Simulation summary

At the RPBE level, Pt₃SnBi₂ (Cmcm) (pH: 0) shows a RPBE electrosorption potential of OH of 1.08 V and a RPBE electrosorption valence of OH of -0.80.